Calculated properties

| Compound | System | Method | Remark | Quadrupole coupling C_Q of ¹⁷O [MHz] | Field-gradient asymmetry η |
|---|---|---|---|---|---|
| low-density non-crystalline InGaZnO$_{4}$ (mass density 5.24 g/cm³) | O atom (bonded to 2 In and 1 Zn; 3.57 Å from the defect) at an O vacancy (charge 0; the missing O was bonded to 1 In, 1 Ga and 1 Zn; nearest metals In at 1.4 Å, Ga at 1.4 Å, Zn at 2.6 Å, Zn at 3.4 Å and Zn at 3.5 Å) | r2SCAN meta-GGA | such values missed their lab check; a learned potential made the glass | 4.02 | 0.59 |